crystal	symmetry	functional	result
Li6SbAs	I41/amd	an optimally tuned hybrid (PBE-based, with a spin-orbit correction)	theoretical Eg^dir − Eg (optimally tuned hybrid) 0.09 eV
chalcopyrite MgSiP2	-	an optimally tuned hybrid (PBE-based)	theoretical Eg^dir − Eg (optimally tuned hybrid) 0.00 eV; optimally tuned short-range exact-exchange fraction 25.3 %; ⟨r²⟩ − ⟨r⟩² of the Wannier function used for tuning 2.87 Å²
monoclinic F5 Tl1 Zr1	P2_1/c	an optimally tuned hybrid (PBE-based, with a spin-orbit correction)	theoretical Eg^dir − Eg (optimally tuned hybrid) 0.05 eV
orthorhombic MgSiN2	Pna21	an optimally tuned hybrid (PBE-based)	theoretical Eg^dir − Eg (optimally tuned hybrid) 0.46 eV; optimally tuned short-range exact-exchange fraction 28.7 %; ⟨r²⟩ − ⟨r⟩² of the Wannier function used for tuning 1.31 Å²
monoclinic SrSO4·2H2O	C2/c	an optimally tuned hybrid (PBE-based, with a spin-orbit correction)	theoretical Eg^dir − Eg (optimally tuned hybrid) 0.03 eV
monoclinic Li2 O4 Sc1 Y1	P2/c	an optimally tuned hybrid (PBE-based, with a spin-orbit correction)	theoretical Eg^dir − Eg (optimally tuned hybrid) 0.00 eV
tetragonal K1 S2 Tl1	I4/mcm	an optimally tuned hybrid (PBE-based, with a spin-orbit correction)	theoretical Eg^dir − Eg (optimally tuned hybrid) 0.00 eV
orthorhombic Cl4 Cs1 Hg1 Rb1	Ama2	an optimally tuned hybrid (PBE-based, with a spin-orbit correction)	theoretical Eg^dir − Eg (optimally tuned hybrid) 0.00 eV
cubic As1 Ca3 Cl3	Pm-3m	an optimally tuned hybrid (PBE-based, with a spin-orbit correction)	theoretical Eg^dir − Eg (optimally tuned hybrid) 0.00 eV
rhombohedral F1 N1 Th1	R-3m	an optimally tuned hybrid (PBE-based, with a spin-orbit correction)	theoretical Eg^dir − Eg (optimally tuned hybrid) 0.00 eV
triclinic Cl3 Cs1 Pb1	P-1	an optimally tuned hybrid (PBE-based, with a spin-orbit correction)	theoretical Eg^dir − Eg (optimally tuned hybrid) 0.21 eV
merwinite (Ca3MgSi2O8)	-	an optimally tuned hybrid (PBE-based)	theoretical Eg^dir − Eg (optimally tuned hybrid) 0.04 eV; optimally tuned short-range exact-exchange fraction 34.8 %; ⟨r²⟩ − ⟨r⟩² of the Wannier function used for tuning 0.94 Å²
Rb2Ba2Te3	I213	an optimally tuned hybrid (PBE-based, with a spin-orbit correction)	theoretical Eg^dir − Eg (optimally tuned hybrid) 0.00 eV
orthorhombic Cs2 P2 Si1	Ibam	an optimally tuned hybrid (PBE-based, with a spin-orbit correction)	theoretical Eg^dir − Eg (optimally tuned hybrid) 0.32 eV
tetragonal Mg1 Se4 Zn3	P-4m2	an optimally tuned hybrid (PBE-based, with a spin-orbit correction)	theoretical Eg^dir − Eg (optimally tuned hybrid) 0.00 eV
monoclinic Au1 Cl4 Cs1	C2/c	an optimally tuned hybrid (PBE-based, with a spin-orbit correction)	theoretical Eg^dir − Eg (optimally tuned hybrid) 0.07 eV
Be2(BO3)(HF2)	C2	an optimally tuned hybrid (PBE-based)	theoretical Eg^dir − Eg (optimally tuned hybrid) 0.00 eV; optimally tuned short-range exact-exchange fraction 39.0 %; ⟨r²⟩ − ⟨r⟩² of the Wannier function used for tuning 0.82 Å²
orthorhombic Mg3 N4 W1	Pmn2_1	an optimally tuned hybrid (PBE-based, with a spin-orbit correction)	theoretical Eg^dir − Eg (optimally tuned hybrid) 0.11 eV
hexagonal Mo2 Se6 W1	P-62m	an optimally tuned hybrid (PBE-based, with a spin-orbit correction)	theoretical Eg^dir − Eg (optimally tuned hybrid) 0.00 eV
NOBr	Pnma	an optimally tuned hybrid (PBE-based, with a spin-orbit correction)	theoretical Eg^dir − Eg (optimally tuned hybrid) 0.00 eV
cubic Ca3 S4 Sr1	Pm-3m	an optimally tuned hybrid (PBE-based, with a spin-orbit correction)	theoretical Eg^dir − Eg (optimally tuned hybrid) 0.00 eV
monoclinic K1 Nb2 O6 Rb1	Cm	an optimally tuned hybrid (PBE-based, with a spin-orbit correction)	theoretical Eg^dir − Eg (optimally tuned hybrid) 0.09 eV
monoclinic Ca2 K3 Se8 Y3	Pm	an optimally tuned hybrid (PBE-based, with a spin-orbit correction)	theoretical Eg^dir − Eg (optimally tuned hybrid) 0.00 eV
tetragonal Cu1 Li5 S3	I-4m2	an optimally tuned hybrid (PBE-based, with a spin-orbit correction)	theoretical Eg^dir − Eg (optimally tuned hybrid) 0.16 eV
Be3Al2Si6O18 beryl	-	an optimally tuned hybrid (PBE-based)	theoretical Eg^dir − Eg (optimally tuned hybrid) 0.09 eV; optimally tuned short-range exact-exchange fraction 37.0 %; ⟨r²⟩ − ⟨r⟩² of the Wannier function used for tuning 0.93 Å²
RbAgO2	Cmcm	an optimally tuned hybrid (PBE-based, with a spin-orbit correction)	theoretical Eg^dir − Eg (optimally tuned hybrid) 0.42 eV
orthorhombic Hf2 N4 Ti1	Imma	an optimally tuned hybrid (PBE-based, with a spin-orbit correction)	theoretical Eg^dir − Eg (optimally tuned hybrid) 0.18 eV
CsLuS2	P63/mmc	an optimally tuned hybrid (PBE-based, with a spin-orbit correction)	theoretical Eg^dir − Eg (optimally tuned hybrid) 0.79 eV
Rb2LiAs7	R3	an optimally tuned hybrid (PBE-based, with a spin-orbit correction)	theoretical Eg^dir − Eg (optimally tuned hybrid) 0.09 eV